Al5W (P6322), Al vacancy, site of multiplicity 6 and symmetry .2. by PBEsol + dilute-defect thermodynamics (remark: the same calculation in r2SCAN missed its lab check on diffusion in compounds) → effective formation energy at 300 °C in the stoichiometric crystal 1.43 eV, apparent defect formation energy at 300 °C, 0.2 at.% excess Al 1.68 eV, apparent defect formation energy at 300 °C, 0.2 at.% excess W 1.18 eV
diamond-cubic Ge (Fd$\bar{3}$m, No. 227), C interstitial (C$_{i}$), N↑ − N↓ equivalent to 1 μB at q = +1 and 0 μB at q = 0 by r2SCAN (remark: the spin is unsure; such values missed their lab check) → relaxation energy in charge state +1, from the equilibrium geometry of charge state 0 0.24 eV, Huang–Rhys factor in charge state +1, starting from the geometry of charge state 0 12, ħω_eff, charge state q = +1, along the +1/0 configuration coordinate 20 meV, relaxation energy in charge state 0, from the equilibrium geometry of charge state +1 0.11 eV, Huang–Rhys factor in charge state 0, starting from the geometry of charge state +1 7.9, ħω_eff, charge state q = 0, along the +1/0 configuration coordinate 14 meV